DFT results

GeMoSi (100) surface (P4/nmm), film thickness 6.8 Å
functional: r2SCAN+SOC
density of states within about 0.2 eV of the Fermi energy: 0.407 states/eV per atom

ZrTi3CrC5 (R3m), neutral C vacancy (site 1 of 5), 40-atom cell
functional: SOGGA
remark: doubtful: the cells may differ in a second way, such as a distortion that only some of them made, so their differences needn't come from the stated change
density of states within about 0.4 eV of the Fermi energy: 0.358 states/eV per atom

Hf<sub>2</sub>SSe<sub>3</sub> (P3m1), Bi-for-Hf substitution (Bi<sub>Hf</sub>) (next to 6 Se), substituted fraction x = 1/8
functional: r2SCAN+D3(BJ)
a: 3.756 angstrom
cell parameter along the c axis: 12.24 angstrom
⟨d⟩ from the doped site to its 6 NNs: 2.813 angstrom
ΔV/V (per-atom volumes): 2.313 %

Ag<sub>2</sub>Au<sub>7</sub>In<sub>2</sub> (110) surface (C2/m), film thickness 6.2 Å
functional: DFT-PBEsol
remark: doubtful: the cells may differ in a second way, such as a distortion that only some of them made, so their differences needn't come from the stated change
E<sub>surf</sub>: 0.96 J/m²

Ga<sub>5</sub>N<sub>4</sub>P (R3m), neutral native Ga interstitial (Ga<sub>i</sub>), 30-atom host supercell, chemical potentials taken from the elemental phases
functional: DFT-HSE06
remark: doubtful: it includes the strain energy of another functional's geometry
energy of formation: 4.68 eV

AlB<sub>2</sub>Fe<sub>2</sub> MAB phase, Ni-for-Fe substitution (Ni<sub>Fe</sub>), substituted fraction x = 1/10
functional: DFT-HSE06
density of states within about 0.4 eV of the Fermi energy: 0.113 states/eV per atom
DOS spin polarization near E<sub>F</sub>: 24.13 %
total spin moment per cell: 16.99 μB
largest on-site spin moment: 2.115 μB

InMg<sub>2</sub>PtSr (I4mm)
functional: DFT (LDA)
density of states within about 0.2 eV of the Fermi energy: 0.531 states/eV per atom

Na<sub>2</sub>O<sub>6</sub>SiTe (R3), Ta-for-Te substitution (Ta<sub>Te</sub>), substituted fraction x = 1/4
functional: r2SCAN+D3(BJ)
energy of substitution: -4.28 eV

ZrNiCuSi2 (I-4m2), (100) surface, 7.4 Å film
functional: DFT-r2SCAN
E<sub>surf</sub>: 2.24 J/m²

IrPZr (Pnma)
functional: vdW-DF-cx
density of states within about 0.4 eV of the Fermi energy: 0.251 states/eV per atom

MoTaTiW (F-43m), Re-for-Mo substitution (Re<sub>Mo</sub>), substituted fraction x = 1/8
functional: DFT-HSE06
density of states within about 0.4 eV of the Fermi energy: 0.935 states/eV per atom

I<sub>2</sub>Mg<sub>2</sub>Se, neutral vacancy on the Mg sublattice (V<sub>Mg</sub>) in a sheet, 35-atom simulation cell
functional: DFT-r2SCAN
work function φ: 6.53 eV

Pt3Al2 (P63/mmc)
functional: DFT-HSE06
remark: doubtful: it includes the strain energy of another functional's geometry
enthalpy of formation: -1.04 eV/atom

GeSSe<sub>3</sub>Zr (P1)
functional: HLE17
density of states within about 0.4 eV of the Fermi energy: 0.164 states/eV per atom

FeBiO4 (I41md), neutral O vacancy (2-fold site), 36-atom cell
functional: DFT-HSE06
remark: doubtful: the cells may be in different spin or electronic states, so their differences needn't come from the stated change
density of states within about 0.4 eV of the Fermi energy: 0.048 states/eV per atom
DOS spin polarization near E<sub>F</sub>: -64.20 %
total spin moment per cell: 20.04 μB
largest on-site spin moment: 3.914 μB

C<sub>3</sub>Mo<sub>2</sub>W<sub>4</sub> (010) surface (Cm), film thickness 18.0 Å
functional: MACE-MPA-0 (machine-learned potential)
E<sub>surf</sub>: 3.32 J/m²

HfInPd<sub>2</sub> (P4/mmm), Mg-for-In substitution (Mg<sub>In</sub>), at a (001) biaxial strain of +1.6% (ordered structure's axes), site fraction 1/8
functional: DFT-PBEsol
a: 3.401 angstrom
cell parameter along the c axis: 6.201 angstrom
⟨d⟩ from the doped site to its 14 NNs: 3.062 angstrom
ΔV/V (per-atom volumes): -0.099 %

CaAuBi2 (P4/nmm)
functional: DFT-PBEsol
enthalpy of formation: -0.50 eV/atom

CsHgBrI2 (P21/m), (010) surface, 10.1 Å film
functional: DFT (LDA)
calculated minimum vertical band gap: 2.063 eV

As<sub>5</sub>Ga<sub>4</sub>In<sub>2</sub>Sb (C2), Ge-for-As substitution (Ge<sub>As</sub>) (site 1 of 3), substituted fraction x = 1/10
functional: DFT-PBEsol
remark: doubtful: it relaxed to a cell whose proportions differ from the given one's by over 8%
calculated occupied-unoccupied gap: 0.000 eV

Cl<sub>4</sub>CrRb<sub>2</sub> (100) surface (I4/mmm), film thickness 7.4 Å
functional: DFT-HSE06
largest on-site spin moment: 3.624 μB

ScHfPt4Si2 (Amm2), neutral Si-on-Pt antisite (site 1 of 2), 32-atom cell
functional: DFT-r2SCAN
average outward breathing displacement of the defect's nearest neighbours: -0.037 angstrom
largest host-atom relaxation distance: 0.306 angstrom

Sn<sub>2</sub>Ta (P3<sub>1</sub>12), neutral antisite Ta on the Sn sublattice (Ta<sub>Sn</sub>), 27-site supercell, μ_Ta at the Ta-rich limit
functional: DFT-PBEsol
energy of formation: 0.70 eV

Ba2Pt3CuGe4 (C222), Ni substituting for Pt (4-fold site), 1 in 9
functional: optB88-vdW
remark: doubtful: it includes the strain energy of another functional's geometry
energy of substitution: 0.88 eV